## cubic CsAu (Pm-3m, No. 221), under 8 GPa
rSCAN results
remark: doubtful
average electron effective mass: 0.18 m₀

## orthorhombic C$_2$Cl$_4$N$_3$Sb (Cmcm, No. 63)
r2SCAN+D3(BJ) results
average electron effective mass: 0.83 m₀